{"compound": "two GaSe-type In2SSe layers, Se-In-In-S (from the bottom) on S-In-In-Se (from the bottom), AbbA BaaB stacked", "system": "stacking listed bottom to top, anions in uppercase", "method": "HSE06 on r2SCAN+rVV10 geometries", "remark": "not checked against measurements", "VBM relative to the vacuum level above (at 0.19 of the way from Γ to K) [eV]": -6.494, "wavefunction weight on layer 1 from the bottom at the valence band edge Ev [%]": 50, "wavefunction weight on layer 2 from the bottom at the valence band edge Ev [%]": 50, "conduction band minimum at Γ relative to the top vacuum level [eV]": -4.455, "CBM weight on layer 1 from the bottom [%]": 50, "CBM weight on layer 2 from the bottom [%]": 50}
{"compound": "a parallel bilayer of Bi2Se3 in AbCaB AbCaB stacking", "system": "sites lettered from the bottom, anions in capitals", "method": "DFT (LDA)", "remark": "not checked against measurements", "absolute VBM position (referenced to the vacuum above) [eV]": -5.751, "vacuum-aligned CBM (top-side vacuum reference) [eV]": -5.288}
{"compound": "α-In2Se3-type monolayer Ga2Se2Te (Se-Ga-Te-Ga-Se, bottom to top)", "system": "relaxed from a polar start, tetrahedral metal below and octahedral metal above", "method": "DFT (r2SCAN)", "remark": "not checked against measurements; rough, as the gap is nearly or fully closed; the polar form is unstable; another form is lower than the polar one", "absolute VBM position (referenced to the vacuum above) [eV]": -5.370, "vacuum-aligned CBM (top-side vacuum reference) [eV]": -5.256}
{"compound": "bilayer of α-In2Se3-type Al2Te3 (fourfold side up) on α-In2Se3-type Al2Te3 (fourfold side down) in AbBcA CaBbC stacking", "system": "stacking listed bottom to top, anions in uppercase", "method": "optB86b-vdW", "remark": "not checked against measurements", "absolute VBM position (referenced to the vacuum above) [eV]": -4.358, "vacuum-aligned CBM (top-side vacuum reference) [eV]": -3.658}
{"compound": "CdI2-structured PbCl2 homobilayer in antiparallel AbC AcB stacking", "system": "stacking listed bottom to top, anions in uppercase", "method": "r2SCAN+rVV10", "remark": "not checked against measurements", "vacuum-aligned VBM at K (upper-side vacuum) [eV]": -7.585, "wavefunction weight on layer 1 from the bottom at the valence band edge Ev [%]": 2, "wavefunction weight on layer 2 from the bottom at the valence band edge Ev [%]": 98, "conduction band minimum at Γ relative to the top vacuum level [eV]": -4.228, "CBM weight on layer 1 from the bottom [%]": 89, "CBM weight on layer 2 from the bottom [%]": 11}
{"compound": "antiparallel bilayer of GaSe-type AlS in AbbA BaaB stacking", "system": "stacking listed bottom to top, anions in uppercase", "method": "optB86b-vdW", "remark": "not checked against measurements", "absolute VBM position (referenced to the vacuum above) [eV]": -6.194, "vacuum-aligned CBM (top-side vacuum reference) [eV]": -4.382}
{"compound": "a bilayer of WSSe (Se-W-S from the bottom) on WSSe (S-W-Se from the bottom) in AbA BcB stacking", "system": "at +4% biaxial strain, sites lettered from the bottom, anions in capitals", "method": "optB86b-vdW", "remark": "not checked against measurements", "absolute VBM position (referenced to the vacuum above) [eV]": -5.631, "vacuum-aligned CBM (top-side vacuum reference) [eV]": -4.857}
{"compound": "an antiparallel bilayer of GaSe-type AlS on HfS2 in AbC BaaB stacking", "system": "sites lettered from the bottom, anions in capitals, strained to a common lattice", "method": "optB86b-vdW", "remark": "not checked against measurements", "absolute VBM position (referenced to the vacuum above) [eV]": -6.285, "vacuum-aligned CBM (top-side vacuum reference) [eV]": -5.340}
{"compound": "NbOI2-type monolayer of TaOBrI (Br above, I below)", "system": "relaxed from a polar start", "method": "r2SCAN+rVV10", "remark": "not checked against measurements; it has no polar well", "valence band maximum relative to the vacuum above (at X) [eV]": -5.766, "CB edge position (Y point) vs. top vacuum level [eV]": -4.575}
{"compound": "antiparallel MgBr2/GaSe heterobilayer with AbbA CbA stacking (MgBr2 on top)", "system": "site order bottom to top, uppercase = anion, coherently strained layers", "method": "optB86b-vdW", "remark": "not checked against measurements", "absolute VBM position (referenced to the vacuum above) [eV]": -5.782, "vacuum-aligned CBM (top-side vacuum reference) [eV]": -3.950}
{"compound": "a bilayer of MoSiGeN4 (N-Ge-N-Mo-N-Si-N from the bottom) on WSi2N4 in AbBcBbA CaAbAaC stacking", "system": "sites lettered from the bottom, anions in capitals, strained to a common lattice", "method": "optB86b-vdW", "remark": "not checked against measurements", "absolute VBM position (referenced to the vacuum above) [eV]": -4.764, "vacuum-aligned CBM (top-side vacuum reference) [eV]": -3.910}
{"compound": "an NbOI2-type monolayer of NbOClBr (Cl and Br on alternate bridges, with the metals paired across Cl)", "system": "relaxed from a polar start", "method": "PBEsol with spin-orbit coupling", "remark": "not checked against measurements", "valence band maximum relative to the vacuum above (at 0.67 of the way from X to S) [eV]": -5.879, "CB edge position (Y point) vs. top vacuum level [eV]": -5.100}
{"compound": "bilayer of GaSe-type Ga2SeTe (Te-Ga-Ga-Se from the bottom) on ZrSe2 in AbC AccA stacking", "system": "site order bottom to top, uppercase = anion, coherently strained layers", "method": "optB86b-vdW", "remark": "not checked against measurements; rough, as the gap is nearly or fully closed", "absolute VBM position (referenced to the vacuum above) [eV]": -5.239, "vacuum-aligned CBM (top-side vacuum reference) [eV]": -5.242}
{"compound": "single-layer CuLaP2Se6 with the CuInP2S6 structure", "system": "P↑, relaxed from a polar initial configuration", "method": "PBEsol with spin-orbit coupling", "remark": "not checked against measurements; another form is lower than the polar one", "valence band maximum at the Γ point with respect to the top-surface vacuum level [eV]": -5.626, "CB edge position (K point) vs. top vacuum level [eV]": -4.183}
{"compound": "an α-In2Se3-type monolayer of AlInSeTe2 (Te-Al-Se-In-Te from the bottom)", "system": "the polar form is the one with its fourfold metal below, in the reversed form with its fourfold metal above, on the polar form's lattice", "method": "PBEsol with spin-orbit coupling", "remark": "not checked against measurements", "valence band maximum at the Γ point with respect to the top-surface vacuum level [eV]": -4.509, "CBM at M vs. vacuum (top surface) [eV]": -3.556}
{"compound": "bilayer of HfSSe (S-Hf-Se from the bottom) in AbC BcA stacking", "system": "stacking listed bottom to top, anions in uppercase", "method": "optB86b-vdW", "remark": "not checked against measurements", "absolute VBM position (referenced to the vacuum above) [eV]": -5.853, "vacuum-aligned CBM (top-side vacuum reference) [eV]": -5.290}
{"compound": "an antiparallel bilayer of MgCl2 on HfS2 in AbC BaC stacking", "system": "sites lettered from the bottom, anions in capitals, strained to a common lattice", "method": "DFT (LDA)", "remark": "not checked against measurements", "absolute VBM position (referenced to the vacuum above) [eV]": -6.311, "vacuum-aligned CBM (top-side vacuum reference) [eV]": -5.360}
{"compound": "AbA-BcB-AbA-BcB-CaC-BcB-stacked 6L WS2", "system": "stacking listed bottom to top, anions in uppercase", "method": "rev-vdW-DF2 with spin-orbit coupling", "remark": "not checked against measurements", "valence band maximum at the Γ point with respect to the top-surface vacuum level [eV]": -5.336, "wavefunction weight on layer 1 from the bottom at the valence band edge Ev [%]": 1, "wavefunction weight on layer 2 from the bottom at the valence band edge Ev [%]": 7, "wavefunction weight on layer 3 from the bottom at the valence band edge Ev [%]": 16, "wavefunction weight on layer 4 from the bottom at the valence band edge Ev [%]": 33, "wavefunction weight on layer 5 from the bottom at the valence band edge Ev [%]": 35}
{"compound": "2L H-WTe2 (parallel, AbA BcB)", "system": "stacking listed bottom to top, anions in uppercase", "method": "optB86b-vdW", "remark": "not checked against measurements", "absolute VBM position (referenced to the vacuum above) [eV]": -4.858, "vacuum-aligned CBM (top-side vacuum reference) [eV]": -3.774}
{"compound": "monolayer SnSSe on monolayer ZrS2, S-Sn-Se from the bottom, in AbC AbC stacking", "system": "site order bottom to top, uppercase = anion, coherently strained layers", "method": "HSE06 on r2SCAN+rVV10 geometries", "remark": "not checked against measurements", "valence band maximum at the Γ point with respect to the top-surface vacuum level [eV]": -6.488, "wavefunction weight on layer 1 from the bottom at the valence band edge Ev [%]": 0.00, "wavefunction weight on layer 2 from the bottom at the valence band edge Ev [%]": 100, "CBM at M vs. vacuum (top surface) [eV]": -4.912, "CBM weight on layer 1 from the bottom [%]": 45, "CBM weight on layer 2 from the bottom [%]": 55}
{"compound": "bilayer of GaSe-type Ga2SSe (S-Ga-Ga-Se from the bottom) on ZrS2 in AbC BaaB stacking", "system": "site order bottom to top, uppercase = anion, coherently strained layers", "method": "DFT (LDA)", "remark": "not checked against measurements", "absolute VBM position (referenced to the vacuum above) [eV]": -5.971, "vacuum-aligned CBM (top-side vacuum reference) [eV]": -5.373}
{"compound": "a bilayer of HfSSe (S-Hf-Se from the bottom) on GaSe in AbbA CbA stacking", "system": "sites lettered from the bottom, anions in capitals, strained to a common lattice", "method": "optB86b-vdW", "remark": "not checked against measurements", "absolute VBM position (referenced to the vacuum above) [eV]": -5.962, "vacuum-aligned CBM (top-side vacuum reference) [eV]": -5.161}